compound & system & functional & remark & result \\
\hline
amorphous Ta2O5 with 4.7 OH per nm² & reaction O-H* + MoO2Cl2 → O-MoOCl2(OH)* at a full inhibitor layer of trimethoxy(propyl)silane (bound by Si(nPr)(OMe)3 + H* → SiC5H13O2* + CH4O; 1.6 per nm²), 1.27 nm² cell & optB88-vdW//r2SCAN+rVV10 & not checked against measurements; one patch of a glass that a learned potential made; the slab has a lower form & TS energy relative to separated reactants 0.27 eV; E_TS − E_IS, with the adsorbed state as initial state (IS) 1.25 eV; ΔE_TS = E_TS(with inhibitor) − E_TS(without inhibitor), best site on each surface 1.81 eV; reaction energy from the separated reactants to the adsorbed products -1.00 eV \\
clean (001) surface of C54-type TiSi2 & reaction Hf(NMe2)4 → Hf(NMe2)3* + NMe2* (Hf(NMe2)4 = tetrakis(dimethylamido)hafnium) at a full inhibitor layer of trimethoxy(propyl)silane (bound by Si(nPr)(OMe)3 → SiC5H13O2* + CH3O*; 1.3 per nm²), in-plane cell area 1.57 nm² & r2SCAN+rVV10 & not checked against measurements; from a constrained structure, not a true saddle; the slab has a lower form & TS energy relative to separated reactants 1.17 eV; E_TS − E_IS, with the adsorbed state as initial state (IS) 1.96 eV; ΔE_TS = E_TS(with inhibitor) − E_TS(without inhibitor), best site on each surface 3.99 eV \\